{"formula": "Mo(110) (clean) vs. a-TiO2 (4.1 OH nm⁻²)", "case": "initial uptake of MoO2Cl2 after the inhibitor (dimethylamino)trimethylsilane (100 Pa; a full layer wherever it stays), precursor at 10 Pa", "xc": "transition-state theory on rev-vdW-DF2//r2SCAN+rVV10 (no better than guessing on published processes)", "remark": "this method missed its lab check on sticking probabilities; first steps on ideal surfaces, not a film's selectivity; one patch of a glass that a learned potential made; this approach missed its lab check on selectivity; uptake on Mo(110) may be too high; uptake on TiO2 may be too low", "log10 of the uptake rate ratio of Mo(110) to TiO2 at 250 °C": 15.0}